First-principles data

- amorphous Si₂N₂O functionalized with NH₂ at 1.7/nm², OH at 3.4/nm² and NH at 3.4/nm², reaction O-H* + Hf(NMe2)4 → O-Hf(NMe2)3* + HNMe2 (Hf(NMe2)4 = tetrakis(dimethylamido)hafnium) at a full inhibitor layer of (dimethylamino)trimethylsilane (bound by SiMe3(NMe2) + H* → SiC3H9* + C2H7N; 2.5 per nm²), less one molecule per cell,, 1.18 nm² slab cell, gas phase at 10 Pa: transition-state theory on optB88-vdW//r²SCAN+rVV10 (remark: not checked against measurements; its edge-sharing tetrahedra may be unusually reactive; one patch of a glass that a learned potential made; the slab has a lower form; with estimated vibrations) Arrhenius E_a of the reaction from the adsorbed state at 250 °C 0.59 eV, log10 of the rate constant from the adsorbed state in s⁻¹ at 250 °C 2.8, log10 of the rate constant of the reverse reaction in s⁻¹ at 250 °C 7.1, base-10 logarithm of the reactive sticking coefficient, 250 °C -6.5
- bare NiAl(110), reaction [C4H9S]* + HfCl4 → Cl* + [C4H9S]HfCl3 at a full inhibitor layer of butanethiol (bound by BuSH → C4H9S* + ½ H2; 6.5 per nm²), 0.92 nm² cell, gas at 10 Pa: transition-state theory on rev-vdW-DF2//r²SCAN+rVV10 (remark: not checked against measurements; a higher saddle may lie on the way; an inhibitor lifts off the surface, over an unknown barrier; an unconfirmed saddle; with estimated vibrations) Arrhenius E_a of the reaction from the adsorbed state at 250 °C 1.39 eV, log10 of the rate constant from the adsorbed state in s⁻¹ at 250 °C -0.9, log10 of the rate constant of the reverse reaction in s⁻¹ at 250 °C 1.8, base-10 logarithm of the reactive sticking coefficient, 250 °C -15.6
- (0001) facet of hexagonal La₂O₃ bearing 10.0 hydroxyl (OH) groups per square nanometer, reaction [C4H9S]* + Ru(tmm)(CO)3 → [C4H9S]Ru(tmm)(CO)2* + CO (Ru(tmm)(CO)3 = tricarbonyl(trimethylenemethane)ruthenium) at a full inhibitor layer of butanethiol (bound by BuSH + OH* → C4H9S* + H2O; 5.8 per nm²), less one molecule per cell,, 1.20 nm² slab cell, gas phase at 10 Pa: transition-state theory on ωB97M-V//r²SCAN+rVV10 (remark: not checked against measurements; a higher saddle may lie on the way; a spectator ligand has slipped on or left its metal; an unconfirmed saddle; other bonds change too; the slab has a lower form; the surface has many forms, and lower ones may exist; with estimated vibrations) Arrhenius E_a of the reaction from the adsorbed state at 250 °C 3.27 eV, log10 of the rate constant from the adsorbed state in s⁻¹ at 250 °C -19.2, log10 of the rate constant of the reverse reaction in s⁻¹ at 250 °C 2.2, base-10 logarithm of the reactive sticking coefficient, 250 °C -31.3
- bare Cu(111) surface, reaction [C6H6O3P]* + HfCl4 → Cl* + [C6H6O3P]HfCl3* at a full inhibitor layer of phenylphosphonic acid (bound by PhPO3H2 → PC6H6O3* + ½ H2; 4.7 per nm²), 1.48 nm² slab cell, gas phase at 10 Pa: transition-state theory on optB88-vdW//r²SCAN+rVV10 (remark: not checked against measurements; a higher saddle may lie on the way; from a constrained structure, not a true saddle; includes a rearrangement of the surface; with estimated vibrations) Arrhenius E_a of the reaction from the adsorbed state at 250 °C 1.29 eV, log10 of the rate constant from the adsorbed state in s⁻¹ at 250 °C 0.3, log10 of the rate constant of the reverse reaction in s⁻¹ at 250 °C 8.6, base-10 logarithm of the per-site forward rate in s⁻¹ at 250 °C, assuming no reverse reaction -8.2
- Si(100)-(2×1), with one NH2 and one H on each dimer, and every NH2 on the same side of the row, reaction N-H* + Hf(MeCp)2Me(OMe) → N-Hf(MeCp)2(OMe)* + CH4 (Hf(MeCp)2Me(OMe) = methoxo(methyl)bis(methylcyclopentadienyl)hafnium), 1.18 nm² cell, gas at 10 Pa: transition-state theory on HSE06-D3(BJ)//r²SCAN+rVV10 (remark: r2SCAN+rVV10 missed its lab check on sticking probabilities; crowded by its periodic images) Arrhenius E_a of the reaction from the adsorbed state at 250 °C 1.02 eV, log10 of the rate constant from the adsorbed state in s⁻¹ at 250 °C 1.7
- (101) face of α-cristobalite (SiO₂) bearing 4.9 NH₂ groups per square nanometer, reaction N-H* + HfCp(NMe2)3 → N-Hf(C5H5)(NMe2)2* + HNMe2 (HfCp(NMe2)3 = (cyclopentadienyl)tris(dimethylamido)hafnium), 1.63 nm² slab cell, gas phase at 10 Pa: transition-state theory on rev-vdW-DF2//r²SCAN+rVV10 (remark: this method missed its lab check on sticking probabilities; the slab has a lower form; the surface is metastable, as it has a lower form) Arrhenius E_a of the reaction from the adsorbed state at 250 °C 0.50 eV, log10 of the rate constant from the adsorbed state in s⁻¹ at 250 °C 5.9, log10 of the rate constant of the reverse reaction in s⁻¹ at 250 °C 10.2, base-10 logarithm of the reactive sticking coefficient, 250 °C -6.6
- OH-terminated a-MoO₃ (4.1 OH/nm²) as a model for molybdenum native oxide, reaction O-H* + MoO2Cl2 → O-MoO2Cl* + HCl at a full inhibitor layer of acetic acid (bound by AcOH + OH* → C2H3O2* + H2O; 4.1 per nm²), less one molecule per cell,, 1.46 nm² slab cell, gas phase at 10 Pa: transition-state theory on ωB97M-V//r²SCAN+rVV10 (remark: not checked against measurements; a structure isn't fully relaxed; from a constrained structure, not a true saddle; one patch of a glass that a learned potential made; the reference layer relaxed to a lower form; with estimated vibrations) Arrhenius E_a of the reaction from the adsorbed state at 400 °C 0.44 eV, log10 of the rate constant from the adsorbed state in s⁻¹ at 400 °C 9.9, base-10 logarithm of the reactive sticking coefficient, 400 °C -3.6
- a-HfO₂ with an OH site density of 6.7 sites/nm², reaction [C5H7O2]* + HfCpCl3 → Cl* + [C5H7O2]Hf(C5H5)Cl2* (HfCpCl3 = trichloro(cyclopentadienyl)hafnium) at a full inhibitor layer of acetylacetone (enol) (bound by Hacac + OH* → C5H7O2* + H2O; 3.3 per nm²), 1.19 nm² slab cell, gas phase at 10 Pa: transition-state theory on r²SCAN+rVV10 (remark: not checked against measurements; from a constrained structure, not a true saddle; one patch of a glass that a learned potential made; the true top may be higher; with estimated vibrations) Arrhenius E_a of the reaction from the adsorbed state at 250 °C 1.36 eV, log10 of the prefactor of the reaction from the adsorbed state in s⁻¹ at 250 °C 12.0, log10 of the rate constant from the adsorbed state in s⁻¹ at 250 °C -1.1, base-10 logarithm of the per-site forward rate in s⁻¹ at 250 °C, assuming no reverse reaction -10.3
- bare W(110) surface, reaction Mo(CO)6 → Mo(CO)5* + CO* at a full inhibitor layer of aniline (bound by aniline → C6H6N* + ½ H2; 2.7 per nm²), 1.48 nm² slab cell, gas phase at 10 Pa: transition-state theory on rev-vdW-DF2//r²SCAN+rVV10 (remark: not checked against measurements; from a constrained structure, not a true saddle; the top may be a constrained point on the way into the layer; with estimated vibrations) Arrhenius E_a of the reaction from the adsorbed state at 250 °C 0.50 eV, log10 of the rate constant from the adsorbed state in s⁻¹ at 250 °C 5.2, log10 of the rate constant of the reverse reaction in s⁻¹ at 250 °C -4.3, base-10 logarithm of the reactive sticking coefficient, 250 °C -7.5
- bare Rh(111) surface, reaction [C4H9S]* + Hf(NMe2)4 → NMe2* + [C4H9S]Hf(NMe2)3 (Hf(NMe2)4 = tetrakis(dimethylamido)hafnium) at a full inhibitor layer of butanethiol (bound by BuSH → C4H9S* + ½ H2; 7.0 per nm²), 0.99 nm² slab cell, gas phase at 10 Pa: transition-state theory on r²SCAN+rVV10 (remark: not checked against measurements; a surface atom is drawn up, over an unknown barrier; an inhibitor lifts off the surface, over an unknown barrier; from a constrained structure, not a true saddle; r2SCAN+rVV10's magnetism here may be an artefact; with estimated vibrations) Arrhenius E_a of the reaction from the adsorbed state at 250 °C 3.70 eV, log10 of the prefactor of the reaction from the adsorbed state in s⁻¹ at 250 °C 8.5, log10 of the rate constant from the adsorbed state in s⁻¹ at 250 °C -27.2, base-10 logarithm of the reactive sticking coefficient, 250 °C -42.2
- Si0.5Ge0.5(100), with OH on each dimer's Si and H on its Ge, on alternate sides of the row, reaction Ru(tmm)(CO)3 → Ru(tmm)(CO)2* + CO (Ru(tmm)(CO)3 = tricarbonyl(trimethylenemethane)ruthenium) at a full inhibitor layer of (dimethylamino)trimethylsilane (bound by SiMe3(NMe2) + H* → SiC3H9* + C2H7N; 3.3 per nm²), less one molecule per cell,, 1.22 nm² cell, gas at 10 Pa: transition-state theory on HSE06-D3(BJ)//r²SCAN+rVV10 (remark: not checked against measurements; a spectator ligand has slipped on or left its metal; from a constrained structure, not a true saddle; one random arrangement of the alloy; the constraint may raise the top; the true top may be higher; with estimated vibrations) Arrhenius E_a of the reaction from the adsorbed state at 250 °C 2.01 eV, log10 of the rate constant from the adsorbed state in s⁻¹ at 250 °C -7.4, base-10 logarithm of the reactive sticking coefficient, 250 °C -20.3
- bare Ru(0001) surface, reaction Hf(NMe2)4 → C8H23HfN4* + H* (by C-H scission; Hf(NMe2)4 = tetrakis(dimethylamido)hafnium) at a full inhibitor layer of 1-hexene (bound by BuCHCH2 → C6H11* + ½ H2; 4.4 per nm²), 1.57 nm² slab cell, gas phase at 10 Pa: transition-state theory on rev-vdW-DF2//r²SCAN+rVV10 (remark: not checked against measurements; the inhibitors move aside, over an unknown barrier; with estimated vibrations) Arrhenius E_a of the reaction from the adsorbed state at 250 °C 2.58 eV, log10 of the rate constant from the adsorbed state in s⁻¹ at 250 °C -16.2, log10 of the rate constant of the reverse reaction in s⁻¹ at 250 °C 6.3, base-10 logarithm of the reactive sticking coefficient, 250 °C -30.8
- NH₂/NH-terminated amorphous Si₃N₄ (4.3 NH₂/nm², 4.3 NH/nm²), reaction C4H11O3Si* + H2O → Si(nBu)(OH)3 + OH* at a full inhibitor layer of butyltrihydroxysilane (bound by Si(nBu)(OH)3 + NH2* → SiC4H11O3* + NH3; 3.4 per nm²), 1.16 nm² slab cell, gas phase at 10 Pa: transition-state theory on r²SCAN+rVV10 (remark: this method missed its lab check on layers' densities and losses; its edge-sharing tetrahedra may be unusually reactive; one patch of a glass that a learned potential made; the slab has a lower form) Arrhenius E_a of the reaction from the adsorbed state at 250 °C 1.71 eV, log10 of the prefactor of the reaction from the adsorbed state in s⁻¹ at 250 °C 11.8, log10 of the rate constant from the adsorbed state in s⁻¹ at 250 °C -4.7, log10 of the rate constant of the reverse reaction in s⁻¹ at 250 °C 0.3, E_a,des of the gaseous product at 250 °C (Arrhenius) 1.17 eV, log10(A_des / s⁻¹) for the gaseous product at 250 °C 20.0
- bare Co(0001) surface, reaction CoCp(CO)2 → Co(C5H5)(CO)* + CO* (CoCp(CO)2 = dicarbonyl(cyclopentadienyl)cobalt) at a full inhibitor layer of (dimethylamino)trimethylsilane (bound by SiMe3(NMe2) → SiC5H14N* + ½ H2; 2.0 per nm²), 1.47 nm² slab cell, gas phase at 10 Pa: transition-state theory on rev-vdW-DF2//r²SCAN+rVV10 (remark: not checked against measurements; from a constrained structure, not a true saddle; with estimated vibrations) Arrhenius E_a of the reaction from the adsorbed state at 250 °C 0.44 eV, log10 of the rate constant from the adsorbed state in s⁻¹ at 250 °C 8.9, log10 of the rate constant of the reverse reaction in s⁻¹ at 250 °C 7.6, base-10 logarithm of the per-site forward rate in s⁻¹ at 250 °C, assuming no reverse reaction 4.2
- bare cubic TaN(100), distorted, reaction MoO2Cl2 → MoOCl2* + O* at a full inhibitor layer of pyridine (bound by pyridine → C5H4N* + ½ H2; 5.2 per nm²), 1.54 nm² cell, gas at 10 Pa: transition-state theory on r²SCAN+rVV10 (remark: not checked against measurements; the adsorbed precursor is ionized, so this holds only at about one per cell; the ideal slab's distortion is peculiar to this cell; the reference layer relaxed to a lower form; with estimated vibrations) Arrhenius E_a of the reaction from the adsorbed state at 400 °C 1.64 eV, log10 of the prefactor of the reaction from the adsorbed state in s⁻¹ at 400 °C 9.9, log10 of the rate constant from the adsorbed state in s⁻¹ at 400 °C -2.4, base-10 logarithm of the per-site forward rate in s⁻¹ at 400 °C, assuming no reverse reaction -6.6
- bare Ir(111) surface, reaction HfCl4 → HfCl3* + Cl* at a full inhibitor layer of (dimethylamino)trimethylsilane (bound by SiMe3(NMe2) → SiC5H14N* + ½ H2; 1.9 per nm²), less one molecule per cell,, 1.59 nm² slab cell, gas phase at 10 Pa: transition-state theory on r²SCAN+rVV10 (remark: not checked against measurements; with estimated vibrations) Arrhenius E_a of the reaction from the adsorbed state at 250 °C 0.54 eV, log10 of the prefactor of the reaction from the adsorbed state in s⁻¹ at 250 °C 13.1, log10 of the rate constant from the adsorbed state in s⁻¹ at 250 °C 7.9, log10 of the rate constant of the reverse reaction in s⁻¹ at 250 °C 10.7, base-10 logarithm of the per-site forward rate in s⁻¹ at 250 °C, assuming no reverse reaction 4.1